DFT results

Compound & Space group & Functional & Elastic constant C$_{44}$ [GPa] & Elastic constant C$_{55}$ [GPa] & Elastic constant C$_{66}$ [GPa] \\
\hline
dicesium zinc tetraiodide & Pnma & r2SCAN+rVV10 & 3.4 & 4.5 & 3.8 \\